First-principles data

Q: What does DFT-r2SCAN give for BaCo2NbN3 (P-4m2)?
A: The density is 6.45 g/cm³, the energy above competing phases is 148 meV/atom, the cohesive energy is 5.22 eV/atom and the states at Fermi level is 0.20 per eV per atom.

Q: What does r2SCAN+rVV10 give for BiAl3O6 (Pcca)?
A: The density is 6.23 g/cm³, the energy above competing phases is 34 meV/atom and the cohesive energy is 5.93 eV/atom.

Task: estimate the r2SCAN+U result for monoclinic Fe1 La2 O6 V1 (#14).
Answer: density 6.55 g/cm³ and energy above competing phases 6 meV/atom

Q: What does DFT-r2SCAN give for orthorhombic rubidium hexafluorogermanate (#71)?
A: The density is 3.63 g/cm³, the energy above competing phases is 140 meV/atom and the cohesive energy is 4.05 eV/atom.

Task: estimate the r2SCAN+rVV10 result for ScAlZrSe5 (Pnma).
Answer: density 4.40 g/cm³, energy above competing phases 45 meV/atom and cohesive energy 4.91 eV/atom

Task: estimate the r2SCAN+rVV10 result for monoclinic P5 Sc1 Ti4 (#15).
Answer: density 4.06 g/cm³, energy above competing phases 37 meV/atom, cohesive energy 5.53 eV/atom and states at Fermi level 0.39 per eV per atom

Task: estimate the r2SCAN+rVV10 result for orthorhombic Ga1 Hf1 O6 Sb1 (#29).
Answer: density 7.97 g/cm³, energy above competing phases 15 meV/atom and cohesive energy 5.81 eV/atom

Task: estimate the r2SCAN+rVV10 result for Sb2SiS5 (P21/c).
Answer: density 3.51 g/cm³, energy above competing phases 1 meV/atom and cohesive energy 3.71 eV/atom

Q: What does r2SCANh give for hexagonal Hg1 K2 Sn1 (#194)?
A: The density is 4.64 g/cm³ and the energy above competing phases is 44 meV/atom.

Task: estimate the DFT-r2SCAN result for BaZrP2 (P4/nmm).
Answer: density 4.18 g/cm³, cohesive energy 4.97 eV/atom and states at Fermi level 0.048 per eV per atom

Q: What does r2SCAN+rVV10 give for AgRuS3 (P21/c)?
A: The density is 6.15 g/cm³, the energy above competing phases is 47 meV/atom, the cohesive energy is 4.26 eV/atom and the states at Fermi level is 0.16 per eV per atom.

Q: What does DFT-r2SCAN give for triclinic F7 Sc1 Zn2 (#2) (spin-paired calculation)?
A: The density is 4.20 g/cm³ and the cohesive energy is 4.55 eV/atom.

Experimentally, CdTe (F-43m) has a cohesive energy of 2.2 eV per atom. Experimentally, CdTe (cubic, F-43m) has a density of 5.87 g/cm³ (300 K).
Task: estimate the r2SCAN+rVV10 result for orthorhombic cadmium telluride (#61).
Answer: density 5.68 g/cm³, energy above competing phases 53 meV/atom and cohesive energy 2.36 eV/atom

Task: estimate the r2SCAN+U result for NaMn2ScO4 (R-3m).
Answer: density 4.05 g/cm³ and energy above competing phases 25 meV/atom

Q: What does DFT-r2SCAN give for Hf2TiNbGe2 (P-4m2)?
A: The density is 9.94 g/cm³, the energy above competing phases is -4 meV/atom, the cohesive energy is 5.99 eV/atom and the states at Fermi level is 0.50 per eV per atom.

Experiment gives NiSb2 (nisbite, Pnnm) a density of 8 g/cm³ (calculated from X-ray cell).
Task: estimate the r2SCAN+rVV10 result for cubic nickel diantimonide (#205) (spin-paired calculation).
Answer: density 8.24 g/cm³, cohesive energy 3.67 eV/atom and states at Fermi level 0.292 per eV per atom